DFT results

Within mBEEF, triclinic AuGaTe3 [P-1, #2] (remark: doubtful: it includes the strain energy of another functional's geometry) is found to have a formation enthalpy of -0.19 eV atom⁻¹.
Within SCAN+rVV10, a germanium atom occupying a phosphorus lattice site (Ge_P) in tetragonal Ga2PSb [I-42d, #122] (on 1 of 10 sublattice sites) is found to have a calculated maximum bandgap in the neighbourhood of the Fermi energy of 0.826 eV and a calculated HOMO-LUMO gap of 0.000 eV.
Within DFT-HSE06, a neutral magnesium interstitial (Mg_i) in monoclinic MgCd5S2Te4 [Cm, #8] (relative to the pure elements, supercell of 24 atoms) is found to have a defect formation energy of 0.91 eV.
A neutral zinc-site vacancy (V_Zn) (site 2 of 5) in trigonal RhZn15 [P312, #149] (48-atom simulation cell, Rh-rich chemical potentials) was studied in DFT-HSE06 (remark: doubtful: it includes the strain energy of another functional's geometry), where its defect formation energy equals 0.02 eV.
Within DFT-r2SCAN, the (001) face of monoclinic Sc3Ir2Ga4 [C2/m, #12] (13.9 Å thick film) is found to have a γ_surf of 1.46 J/m^2.
Within DFT-r2SCAN, the (10-10) face of hexagonal La3Pd2CuIn3 [P-62m, #189] (13.2 Å thick film) is found to have a WF of 2.65 eV.
triclinic In3AlSe3S [P1, #1] was studied in r2SCAN+D3(BJ), where its calculated energy gap equals 1.29 eV.
Li substituting for Al in Pt2CuAl [P4/mmm] (25% Li) was studied in DFT-r2SCAN, where its mean density of states in a window of roughly ±0.4 eV centred on EF equals 0.356 states/eV per atom.
Within DFT-PBEsol, orthorhombic CuAl5 [Pmmm, #47] (remark: without LO-TO splitting) is found to have a maximum zone-center phonon frequency (no LO-TO splitting) of 329 1/cm.
Within r2SCAN+rVV10, Ta substituting for Pt in 1T-PtS2 [P-3m1] (1 in 9) is found to have a total spin magnetic moment of the cell of 1.001 μB and a largest atomic spin magnetic moment of 0.323 μB.
The (001) face of orthorhombic K2Pd3Te4 [Fmmm, #69] (6.7 Å thick film) was studied in DFT (LDA), where its calculated energy gap equals 0.63 eV.
A neutral selenium interstitial (Se_i) in tetragonal Li2MnSnSe4 [I-4, #82] (supercell of 32 atoms) was studied in DFT-r2SCAN, where its max. displacement of host atoms equals 0.952 Å.
The (100) face of triclinic Fe2Sn13 [P-1, #2] (13.6 Å thick film) was studied in DFT (LDA) (remark: doubtful: it includes the strain energy of another functional's geometry), where its γ_surf equals 0.56 J/m^2.
Within DFT-r2SCAN, monoclinic LaCN2F [P21/m, #11] is found to have a F–neighbour distance averaged over the 14 closest atoms of 2.753 Å.
A neutral Sr vacancy in Sr2GaTaO6 [Fm-3m] (40-atom cell) was studied in vdW-DF2, where its calculated maximum bandgap in the neighbourhood of the Fermi energy equals 4.111 eV and its calculated HOMO-LUMO gap equals 0.000 eV.
Within DFT-r2SCAN, the (100) face of tetragonal CaZn2Al2 [I4/mmm, #139] (8.2 Å thick film) is found to have a γ_surf of 1.16 J/m^2.
A neutral sulfur-on-selenium antisite defect (S_Se) in a sheet of Sn3S4Se2 (supercell of 36 atoms) was studied in HSE12 (remark: doubtful), where its electron affinity equals 4.83 eV.
monoclinic TiAlTa2C4 [P2/m, #10] was studied in r2SCAN+rVV10, where its mean density of states in a window of roughly ±0.4 eV centred on EF equals 0.206 states/eV per atom.
Au substituting for Ge (6-fold site) in CaGe2O5 [Pbam] (1 in 8) was studied in DFT-PBEsol, where its total spin magnetic moment of the cell equals 1 μB and its largest atomic spin magnetic moment equals 0.350 μB.
An indium atom occupying a tin lattice site (In_Sn) in trigonal TiSnTaSe6 [P3m1, #156] (on 1 of 4 sublattice sites) was studied in optB88-vdW (remark: doubtful: it includes the strain energy of another functional's geometry), where its substitutional energy equals 0.13 eV.
Within DFT-r2SCAN, the (001) surface of CaPdIn2 [Cmcm] (11.6 Å film) is found to have a mean density of states in a window of roughly ±0.2 eV centred on EF of 0.519 states/eV per atom.
TaV5W4 [P4/mmm] was studied in DFT-PBEsol (remark: without LO-TO splitting), where its maximum zone-center phonon frequency (no LO-TO splitting) equals 320 1/cm.
trigonal BaSrAg2Zn2 [P-3m1, #164] was studied in DFT-PBEsol, where its mean density of states in a window of roughly ±0.2 eV centred on EF equals 0.624 states/eV per atom, its modulus of rigidity (Hill average) equals 12.16 GPa, its Young's modulus E in the Hill approximation equals 32.98 GPa, its single-crystal elastic constant C11 equals 67.68 GPa, its single-crystal elastic constant C12 equals 44.45 GPa and its single-crystal elastic constant C13 equals 29.44 GPa.
Within DFT-r2SCAN, a neutral Rh vacancy (site 1 of 2) in TaRu2RhAl2 [P4mm] (48-atom cell) is found to have a mean density of states in a window of roughly ±0.4 eV centred on EF of 0.527 states/eV per atom.